| Compound | Case | Method | Remark | Result |
|---|---|---|---|---|
| amorphous multicomponent oxide with In, Ga and Zn cations in a mole ratio of 2:2:1 | O atom (bonded to 2 Ga and 1 Zn at 1.83 to 1.93 Å), melt-quench model no. 3, without defects | r²SCAN | such values missed their lab check; a learned potential made the glass | ¹⁷O QCC (C_Q) 4.92 MHz; quadrupolar asymmetry parameter η_Q 0.18 |
| amorphous InGaZnO4 | O atom (bonded to 3 In and 1 Ga; 3.43 Å from the defect) at interstitial H (charge -1; as a hydroxyl; nearest metals Ga at 2.2 Å, Ga at 2.5 Å, Ga at 2.7 Å, Zn at 2.8 Å and In at 3.0 Å) | HSE06 on r²SCAN geometries | such values missed their lab check; a learned potential made the glass; metals trap two of the electrons, and in HSE06 such forms are almost never as stable as charge +1; includes a lasting rearrangement of the glass | ¹⁷O QCC (C_Q) -2.69 MHz |
| non-crystalline In2O3 | O atom (bonded to 4 In; 3.35 Å from the defect) at an O vacancy holding one H (charge -1; as H on metal; the missing O was bonded to 3 In; nearest metals In at 1.8 Å, In at 1.9 Å, In at 2.2 Å, In at 3.5 Å and In at 3.5 Å) | HSE06 on r²SCAN geometries | such values missed their lab check; a learned potential made the glass; it may ionize in a larger cell; metals trap two of the electrons, and in HSE06 such forms are almost never as stable as charge +1 | ¹⁷O QCC (C_Q) 2.08 MHz |
| amorphous oxide of In and Ga in the atomic ratio 3:1 | O atom (bonded to 3 In and 1 Ga at 2.02 to 2.36 Å), melt-quench model no. 1, without defects | LAK on r²SCAN geometries | such values missed their lab check; a learned potential made the glass | ¹⁷O QCC (C_Q) -2.46 MHz |
| amorphous In-Ga-Zn oxide (In:Ga:Zn = 3:1:2) | O atom (bonded to 4 In; 2.64 Å from the defect) at interstitial H (charge -1; as H on metal; nearest metals In at 1.8 Å, In at 2.0 Å, In at 2.8 Å, In at 3.0 Å and In at 3.4 Å) | LAK on r²SCAN geometries | such values missed their lab check; a learned potential made the glass; usually not the lowest form at this charge; includes a lasting rearrangement of the glass | ¹⁷O QCC (C_Q) -1.00 MHz |
| amorphous oxide of In and Zn in the atomic ratio 1:1 | O atom (neighbours Zn at 1.94 Å (which has 4 O), In at 2.08 Å (6 O), In at 2.17 Å (6 O), In at 2.18 Å (5 O); 2.93 Å from the defect) at an O vacancy holding two H (charge 0; as two H on metals; the missing O was bonded to 4 In; nearest metals In at 2.1 Å, In at 2.1 Å, In at 2.3 Å, In at 2.5 Å and In at 3.5 Å) | HSE06 on r²SCAN geometries | such values missed their lab check; a learned potential made the glass; includes a lasting rearrangement of the glass; the sign means little, as η is near 1 | ¹⁷O QCC (C_Q) 1.91 MHz; quadrupolar asymmetry parameter η_Q 0.94 |
| amorphous multicomponent oxide with In, Ga and Zn cations in a mole ratio of 10:1:1 | O atom (bonded to 2 In and 1 Ga; 3.00 Å from the defect) at an O vacancy (charge +2; the missing O was bonded to 3 In; nearest metals In at 1.9 Å, In at 2.2 Å, In at 2.6 Å, In at 3.5 Å and In at 3.7 Å) | HSE06 on r²SCAN geometries | such values missed their lab check; a learned potential made the glass; the structure isn't a minimum in HSE06; includes a lasting rearrangement of the glass | ¹⁷O QCC (C_Q) 6.23 MHz |
| amorphous multicomponent oxide with In, Ga and Zn cations in a mole ratio of 1:1:4 | O atom (bonded to 4 Zn; 2.94 Å from the defect) at interstitial H (charge -1; as a hydroxyl; nearest metals Ga at 2.4 Å, Zn at 2.5 Å, Zn at 2.6 Å, Ga at 2.8 Å and Ga at 3.0 Å) | r²SCAN | such values missed their lab check; a learned potential made the glass; it may ionize in a larger cell; metals trap two of the electrons, and in HSE06 such forms are almost never as stable as charge +1 | ¹⁷O QCC (C_Q) -2.55 MHz; quadrupolar asymmetry parameter η_Q 0.86 |
| amorphous multicomponent oxide with In, Ga and Zn cations in a mole ratio of 2:1:1 | O atom (bonded to 1 In and 2 Ga; 2.85 Å from the defect) at interstitial H (charge -1; as H on metal; nearest metals In at 1.8 Å, Ga at 2.4 Å, In at 2.6 Å, In at 3.2 Å and Zn at 3.4 Å) | LAK on r²SCAN geometries | such values missed their lab check; a learned potential made the glass; usually not the lowest form at this charge; includes a lasting rearrangement of the glass | ¹⁷O QCC (C_Q) 6.13 MHz |
| amorphous multicomponent oxide with In, Ga and Zn cations in a mole ratio of 4:2:3 | O atom (bonded to 3 In and 1 Ga; 2.78 Å from the defect) at an O vacancy holding two H (charge +2; as one H on metal and a hydroxyl; the missing O was bonded to 3 In and 1 Zn; nearest metals In at 2.0 Å, Zn at 2.1 Å, In at 2.3 Å, In at 2.7 Å and Ga at 3.1 Å) | HSE06 on r²SCAN geometries | such values missed their lab check; a learned potential made the glass | ¹⁷O QCC (C_Q) 2.22 MHz |
| amorphous In-Ga-Zn oxide (In:Ga:Zn = 5:1:6) | O atom (bonded to 3 In and 1 Zn; 2.85 Å from the defect) at interstitial H (charge -1; as H on metal; nearest metals Zn at 1.9 Å, In at 2.0 Å, In at 2.2 Å, Zn at 3.2 Å and Ga at 3.3 Å) | LAK on r²SCAN geometries | such values missed their lab check; a learned potential made the glass; usually not the lowest form at this charge | ¹⁷O QCC (C_Q) 2.52 MHz |
| amorphous multicomponent oxide with In, Ga and Zn cations in a mole ratio of 2:1:3 | O atom (bonded to 2 In and 2 Zn; 3.32 Å from the defect) at interstitial H (charge +1; as a hydroxyl; nearest metals In at 2.3 Å, Zn at 2.5 Å, In at 2.6 Å, Zn at 3.0 Å and In at 3.1 Å) | r²SCAN | such values missed their lab check; a learned potential made the glass | ¹⁷O QCC (C_Q) -1.92 MHz; quadrupolar asymmetry parameter η_Q 0.77 |
| amorphous multicomponent oxide with In, Ga and Zn cations in a mole ratio of 5:1:3 | O atom (bonded to 2 In and 1 Ga at 1.84 to 2.29 Å), melt-quench model no. 1, without defects | HSE06 on r²SCAN geometries | such values missed their lab check; a learned potential made the glass | ¹⁷O QCC (C_Q) -3.24 MHz |
| amorphous multicomponent oxide with In, Ga and Zn cations in a mole ratio of 1:2:1 | O atom (bonded to 1 In and 2 Ga; 2.76 Å from the defect) at an O vacancy holding one H (charge +1; as H on metal; the missing O was bonded to 1 In, 2 Ga and 1 Zn; nearest metals Zn at 1.9 Å, In at 2.0 Å, Ga at 2.4 Å, Ga at 2.9 Å and Ga at 3.2 Å) | LAK on r²SCAN geometries | such values missed their lab check; a learned potential made the glass; includes a lasting rearrangement of the glass | ¹⁷O QCC (C_Q) 5.09 MHz |
| amorphous oxide of In and Ga in the atomic ratio 1:1 | O atom (bonded to 2 In and 2 Ga at 1.88 to 2.31 Å), melt-quench model no. 2, without defects | HSE06 on r²SCAN geometries | such values missed their lab check; a learned potential made the glass | ¹⁷O QCC (C_Q) -2.91 MHz |
| amorphous oxide of Ga and Zn in the atomic ratio 1:5 | O atom (bonded to 1 Ga and 2 Zn at 1.83 to 1.92 Å), melt-quench model no. 2, without defects | r²SCAN | such values missed their lab check; a learned potential made the glass | ¹⁷O QCC (C_Q) 4.71 MHz; quadrupolar asymmetry parameter η_Q 0.54 |
| amorphous In-Ga-Zn oxide (In:Ga:Zn = 3:1:1) | O atom (bonded to 2 In and 1 Ga; 3.68 Å from the defect) at interstitial H (charge -1; as a hydroxyl; nearest metals In at 2.5 Å, In at 2.6 Å, In at 2.7 Å, Zn at 2.8 Å and In at 2.8 Å) | HSE06 on r²SCAN geometries | such values missed their lab check; a learned potential made the glass; metals trap two of the electrons, and in HSE06 such forms are almost never as stable as charge +1; includes a lasting rearrangement of the glass; the sign means little, as η is near 1 | ¹⁷O QCC (C_Q) -3.53 MHz |
| amorphous oxide of Ga and Zn in the atomic ratio 2:1 | O atom (bonded to 3 Ga; 2.78 Å from the defect) at interstitial H (charge -1; as H on metal; nearest metals Ga at 1.6 Å, Ga at 1.9 Å, Ga at 2.6 Å, Zn at 2.7 Å and Zn at 3.2 Å) | HSE06 on r²SCAN geometries | such values missed their lab check; a learned potential made the glass; usually not the lowest form at this charge | ¹⁷O QCC (C_Q) 6.10 MHz |
| amorphous oxide of In and Ga in the atomic ratio 1:5 | O atom (bonded to 1 In and 2 Ga; 2.95 Å from the defect) at interstitial H (charge -1; as a hydroxyl; nearest metals Ga at 2.5 Å, Ga at 2.5 Å, Ga at 2.7 Å, Ga at 3.0 Å and Ga at 3.1 Å) | HSE06 on r²SCAN geometries | such values missed their lab check; a learned potential made the glass; metals trap two of the electrons, and in HSE06 such forms are almost never as stable as charge +1; includes a lasting rearrangement of the glass | ¹⁷O QCC (C_Q) 5.16 MHz |
| non-crystalline Ga2O3 | O atom (of a hydroxyl; neighbours Ga at 1.84 Å (which has 4 O), Ga at 2.10 Å (5 O); H at 1.003 Å; 1.0 Å from the defect) at interstitial H (charge -1; as a hydroxyl; nearest metals Ga at 2.5 Å, Ga at 2.5 Å, Ga at 2.8 Å, Ga at 3.0 Å and Ga at 3.0 Å) | r²SCAN | such values missed their lab check; a learned potential made the glass; metals trap two of the electrons, and in HSE06 such forms are almost never as stable as charge +1; includes a lasting rearrangement of the glass | ¹⁷O QCC (C_Q) 6.29 MHz; quadrupolar asymmetry parameter η_Q 0.60 |